Calculated properties

- the reaction C2H5* → CH3CH* + H* on Mo(111): r²SCAN+rVV10//rev-vdW-DF2 (remark: the same calculation in rev-vdW-DF2 missed its lab check) energy barrier for the surface reaction from the adsorbed initial state 0.80 eV
- Si2H6* → 2 SiH3* on Si-precovered Ru(0001) (11.8 Si/nm²), lateral cell area: 1.02 nm²: r²SCAN+rVV10//rev-vdW-DF2 (remark: the same calculation in rev-vdW-DF2 missed its lab check on clean surfaces' barriers; the layer has a lower arrangement that the search missed; a lower path, on which other bonds change too, may exist) energy barrier for the surface reaction from the adsorbed initial state 0.63 eV, transition-state energy relative to the gas-phase reactant 0.24 eV